Fe4O3F5 in Cmcm was studied in r²SCAN+U, where its first-neighbor distance r(Fe–O) equals 1.89 Å and its first-neighbor distance r(Fe–F) equals 2.01 Å. Within r²SCAN, Zn(NO$_3$)$_2$ in Pa$\bar{3}$ is found to have a Pugh's ratio B/G of 3.67, a compressional wave velocity of 4.75 km s⁻¹, a sound velocity v$_T$ (shear mode) of 2.12 km s⁻¹, an average speed of sound of 2.39 km s⁻¹, a characteristic Debye temperature Θ of 314 K and an amorphous limit of the lattice thermal conductivity of 0.97 W/(m K). Within r²SCAN+SOC, Cs$_2$RbLuCl$_6$ in Fm$\bar{3}$m is found to have an energy separation of the spin-split valence bands of 0.00 meV, a spin-splitting coefficient α$_{VB}$ of 0.00 eV Å, a conduction-band spin splitting of 0.00 meV and a spin-splitting coefficient α for conduction electrons of 0.00 eV Å. Within r²SCAN, ZrAgB in P$\bar{3}$m1 is found to have a worst-axis resistivity scaling figure of merit ρ$_0$ × λ of 38.0 ×10⁻¹⁶ Ω m².